Calculated properties

radium carbonate (space group P6_3mc) / r2SCAN, harmonic / lowest optical phonon at Γ (negative if imaginary) by r2SCAN: 68 cm⁻¹ / highest phonon at Γ without the LO shift by r2SCAN: 1437 cm⁻¹ / lowest phonon among the waves that double the cell (negative if imaginary) by r2SCAN: 46 cm⁻¹ / most imaginary phonon (negative, or 0 if there is none) by r2SCAN: 0 cm⁻¹ / top of the phonon spectrum by r2SCAN: 1530 cm⁻¹ / mean phonon frequency by r2SCAN: 496 cm⁻¹
Tl2PtSe2 (space group Pbam) / r2SCAN+rVV10 / volume: 26 Å³/atom
BiTh2O5 (space group C2/m) / PBE / energy of formation: -3.0 eV/atom
SrBe2F6 (space group I4/mcm) / HSE06 / energy of formation: -3.6 eV/atom
Fe3VO6 (space group Pc), element: Fe / PBEsol+U+V / mean U by linear response: 6.15 eV / mean V to the ligands by linear response: 1.04 eV / d share of the valence-band top by PBEsol+U+V: 35 %
NaVW2O8 (space group P1) / r2SCAN+U / density: 6.83 g/cm³
KScSn2S6 (space group C2/m) / G0W0 from r2SCAN (with r2SCAN's spin-orbit coupling added) / calculated least direct gap by G0W0 with spin-orbit coupling: 3.14 eV / calculated excess of the least direct gap over the band gap by G0W0 with spin-orbit coupling: 0.13 eV
Ni2Be2B3 (space group C2/c) / PBE / volume: 8 Å³/atom